Computed values

Compound & Space group & Theory & Result \\
\hline
Nb3AuGa2 & Cmmm & r2SCAN & 4d-projected electron count per Nb site in the occupied bands 4.3; Nb 4d-band center vs. E$_F$ (occupied states) -2.20 eV; 5d-projected electron count per Au site in the occupied bands 9.4; Au 5d-band center vs. E$_F$ (occupied states) -5.44 eV; 4s-projected electron count per Ga site in the occupied bands 1.1; Ga 4s-band center vs. E$_F$ (occupied states) -7.20 eV \\
O$_6$Se$_2$Te & P2$_1$/c & r2SCAN & 5s-projected electron count per Te site in the occupied bands 1.7; tellurium 5s band centre (filled states only, valence band top at zero) -9.29 eV; 5p-projected electron count per Te site in the occupied bands 1.6; tellurium 5p band centre (filled states only, valence band top at zero) -6.36 eV; 4p-projected electron count per Se site in the occupied bands 2.1; selenium 4p band centre (filled states only, valence band top at zero) -5.93 eV \\